Calculated properties

trigonal Sr2Ca7 (P-31m) | r2SCAN meta-GGA (remark: metallic, and in good metals electrons carry most of the heat) | B/G ratio: 2.03 | speed of longitudinal sound waves: 3.81 km s⁻¹ | S-wave velocity V_S: 2.08 km s⁻¹ | average acoustic velocity: 2.32 km s⁻¹ | Debye temperature: 193 K | κ_L,min: 0.35 W/(m·K)
K2CoCl2F4 (C2/m) | r²SCAN+U | effective mass of holes in the b direction: 6.6 m_e | hole effective mass at 4° from the a* axis: 16 m_e | effective mass of holes at 4° to the c-axis: 23 m_e
K4NdAc3S8 (R-3m) | r²SCAN+rVV10 shifted to the HSE06 gap | refractive index at 589 nm (E ⊥ c): 2.23 | index of refraction for c-polarized light (589 nm): 2.11
tetragonal Y2MgCu3Ge4 (P-4m2) | r2SCAN meta-GGA | CIE L*: 77 | CIELAB red-green coordinate a*: 1 | CIELAB b* (+ yellow, − blue): 2 | C*: 2
monoclinic KHgIBr2 (P21/m) | r²SCAN+rVV10 | E_above_hull: 40 meV atom⁻¹ | cohesion energy: 2.24 eV per atom | ρ: 4.90 g/cm³ | formation energy E_f calculated with spin–orbit coupling (SOC): -1.021 eV per atom
tetragonal Ta2SiH (I4/mcm) | r2SCAN meta-GGA | Ta 5d projected DOS at the Fermi level (states/eV per Ta atom): 0.71 | Si 3p projected DOS at the Fermi level (states/eV per Si atom): 0.067 | H 1s projected DOS at the Fermi level (states/eV per H atom): 0.009
monoclinic ScPt2Si2 (C2/m) | r2SCAN meta-GGA | DOS at the Fermi level: 0.31 per eV per atom
triclinic C8H10ClNO3 (P-1) | r²SCAN+rVV10 | unsigned quadrupole coupling constant (QCC) of Cl: 7.19 MHz | highest ν_NQR(Cl): 4.12 MHz
monoclinic BiSnSe3 (P21/m) | r²SCAN+rVV10 | Re ε_r at 633 nm wavelength: 12 | imaginary dielectric function ε_2(633 nm): 8.8
HfVP (Pnma) | r2SCAN meta-GGA | unscreened plasma energy of the conduction electrons: 2.85 eV | minimum unscreened plasma energy over polarizations: 2.66 eV | lowest plasmon frequency: 21.03 eV | solar-weighted absorptance of an optically thick sample: 44 % | luminous transmittance of a 10 nm thick film: 23 % | hyperbolic window width: 0.00 eV
cubic Laves phase PuNi2 | r2SCAN meta-GGA | interband part of Im ε(ω) at a photon energy of 3 eV: 21 | interband part of Im ε(ω) at a photon energy of 5 eV: 9.2
monoclinic La4GaPS2 (P2/m) | r²SCAN+rVV10 | elastic constant C44: 53.0 GPa | elastic constant C55: 55.8 GPa | elastic constant C66: 41.3 GPa | elastic constant C15: -20.3 GPa | elastic constant C25: 22.6 GPa | elastic constant C35: 1.0 GPa
triclinic MgNiW2O8 (P1) | r²SCAN+U shifted to the HSE06 gap | refractive index extrapolated to infinite wavelength: 2.12 | ε_∞: 4.50 | index of refraction n for 589 nm light: 2.18 | long-wavelength Δn: 0.136 | refractive-index anisotropy at 589 nm: 0.152 | Abbe coefficient: 27
MgRh2Al10 (Cmcm) | r2SCAN meta-GGA | average interband ε₂ between 800 and 2500 nm: 54
TiTaFe2Ir2Al2 (P-4m2) | r2SCAN meta-GGA | minimum iron–aluminum bond distance d_min: 2.61 angstrom | minimum iridium–aluminum bond distance d_min: 2.61 angstrom | minimum titanium–iron bond distance d_min: 2.61 angstrom | minimum titanium–iridium bond distance d_min: 2.61 angstrom | minimum tantalum–iron bond distance d_min: 2.62 angstrom
Nb2NiTe6 (C2/m) | r²SCAN+rVV10 | density of states at the Fermi level with spin-orbit coupling: 0.27 per eV per atom
orthorhombic Ni2IrZn (Pmm2) | r2SCAN meta-GGA | site-projected magnetic moment of Ir: 0.07 Bohr magnetons
rhombohedral Ba12SrCa6 (R-3) | r2SCAN meta-GGA | average volume per atom: 58.3 Å³ per atom
orthorhombic CsAuSe2 (Cmcm) | r²SCAN+rVV10 | energy offset between the first and second valence bands: 0.09 eV
Cs2KCl3 (P-3m1) | r²SCAN + SOC | bandgap (r2SCAN, SOC included): 5.57 eV
orthorhombic YCoGa2 (Pnma) | r2SCAN meta-GGA | total magnetic moment per atom: 0.00 μB per atom
monoclinic C14H10Br2CuN4 (P21/c) | r²SCAN+rVV10 | elastic constant C46: -3.1 GPa
tetragonal La2PdO5 (I4/m) | r2SCAN meta-GGA | bulk resistivity times mean free path along the axis where the product is largest: 116 ×10⁻¹⁶ Ω m² | degree of transport spin polarisation: -100 %
MgNiZn3 (P1) | r2SCAN meta-GGA | hyperbolic window width: 0.00 eV | average interband ε₂ between 800 and 2500 nm: 46
CoTeS2 (R-3m) | r2SCAN meta-GGA (remark: elastically unstable) | elastic constant C11: 130 GPa | elastic constant C12: 97.9 GPa | elastic constant C13: 41.3 GPa | elastic constant C33: 234 GPa | elastic constant C44: -1.6 GPa | elastic constant C14: 5.9 GPa
GaSnSe (R-3m) | r²SCAN+rVV10 | Ga 4s projected DOS at the Fermi level (states/eV per Ga atom): 0.16 | Ga 4p projected DOS at the Fermi level (states/eV per Ga atom): 0.082 | Sn 5s projected DOS at the Fermi level (states/eV per Sn atom): 0.029 | Sn 5p projected DOS at the Fermi level (states/eV per Sn atom): 0.14 | Se 4p projected DOS at the Fermi level (states/eV per Se atom): 0.14
cubic La4RuIn12 (Im-3m) | r2SCAN meta-GGA (remark: metallic, and in good metals electrons carry most of the heat) | B/G ratio: 1.86 | speed of longitudinal sound waves: 3.79 km s⁻¹ | S-wave velocity V_S: 2.12 km s⁻¹ | average acoustic velocity: 2.36 km s⁻¹ | Debye temperature: 237 K | κ_L,min: 0.51 W/(m·K)
beta-Zn2V2O7 (C2/m) | r2SCAN meta-GGA (remark: elastically unstable) | ρ: 4.30 g/cm³
triclinic C19H14O3 (P-1) | r²SCAN+rVV10 shifted to the HSE06 gap | refractive index extrapolated to infinite wavelength: 1.86 | ε_∞: 3.44 | index of refraction n for 589 nm light: 1.94 | long-wavelength Δn: 0.404 | refractive-index anisotropy at 589 nm: 0.491 | Abbe coefficient: 12
CaErAgTe3 (P21/m) | r²SCAN+rVV10 (remark: 4f levels left out) | calculated bandgap energy: 0.81 eV
rhombohedral W3Te4 (R-3) | r²SCAN+rVV10 | interband part of Im ε(ω) at a photon energy of 0.5 eV: 39 | interband part of Im ε(ω) at a photon energy of 0.75 eV: 24 | interband part of Im ε(ω) at a photon energy of 1 eV: 10 | interband part of Im ε(ω) at a photon energy of 1.25 eV: 7.3 | interband part of Im ε(ω) at a photon energy of 1.5 eV: 7.6 | interband part of Im ε(ω) at a photon energy of 2 eV: 11
Hf3Zr3FeGa2 (P-62m) | r2SCAN meta-GGA | average volume per atom: 19.5 Å³ per atom